DFT results

IMg₂Sb [I4̄2d] was studied in r2SCAN+rVV10, where its formation energy from the elements equals -0.6 eV per atom.

Within HSE06, CdMgO₂ [R3̄m] is found to have a formation energy from the elements of -1.9 eV per atom.

Within r2SCAN+rVV10, Ra5N3 [R-3m] is found to have a formation energy from the elements of -0.4 eV per atom.

CScTi [Pmmn] was studied in r2SCAN, where its formation energy from the elements equals -0.7 eV per atom.

Within HSE06+D3, GaPSZn [R3m] is found to have a formation energy from the elements of -0.7 eV per atom.

Within r2SCAN, CsBiO2 [C2/c] is found to have a formation energy from the elements of -1.5 eV per atom.

Within r2SCAN+rVV10, As₃Ba₂Ta [Pnma] is found to have a formation energy from the elements of -1.1 eV per atom.

Within r2SCAN, Ca3GeSi2O9 [P-1] is found to have a formation energy from the elements of -3.0 eV per atom.